First-principles data

oxygen-vacancy–fluorine complex near the interface of Al2O3-capped GaN(0001), 1.1 Å into the amorphous Al2O3 from interface 2, the N face, (000-1), of GaN against Al2O3
functional: DFT (r2SCAN)
remark: one site in one model; shallow levels aren't counted
sole stable charge state within the GaN band gap: 1 e

C on N's site with added H near the interface of Si3N4 on the polar faces of GaN, 3.9 Å into the GaN from interface 1, the Ga face, (0001), of GaN against Si3N4
functional: DFT (r2SCAN)
remark: one site in one model; shallow levels aren't counted
sole stable charge state within the GaN band gap: 0.00 e